Calculated properties

gallium telluride, two-dimensional (2D) nanosheet / PBE / theoretical smallest valence-to-conduction band gap at the same k-point 1.697 eV
hexagonal AlB₇N₈ in P6̄m2, at 1 GPa / LDA / theoretical smallest valence-to-conduction band gap at the same k-point 2.477 eV
thallium gallium telluride, two-dimensional (2D) nanosheet / HSE06@PBE / theoretical smallest valence-to-conduction band gap at the same k-point 1.282 eV
HfTiSiGeO8 in I-4m2 / PBEsol / theoretical smallest valence-to-conduction band gap at the same k-point 2.834 eV